Compound & Symmetry & Case & Theory & Remark & Surface energy [J/m^2] \\
\hline
HfMo7N12 & Cm & (101) surface & PBEsol & - & 2.01 \\
La2CrRuO6 & P21/c & (100) surface & r2SCAN & - & 1.37 \\
Ti8Si16O47Se & P1 & (110) surface & r2SCAN & - & 0.73 \\
orthorhombic CuTiRuO₆ & Pna2₁, orthorhombic & (010) surface & r2SCAN & - & 0.92 \\
monoclinic BaAl₂Te₄ & P2/m, monoclinic & (021) surface & r²SCAN+rVV10 & - & 0.43 \\
Cs3Y6Sb2AsTe6 & P-31m & (2-1-11) surface & r²SCAN+rVV10 & - & 0.58 \\
ZrGe8Si3Se24 & P1 & (11-1) surface & r²SCAN+rVV10 & may be polar & 0.56 \\
orthorhombic Y₃Ge₅ & - & (010) surface & r2SCAN & - & 0.82 \\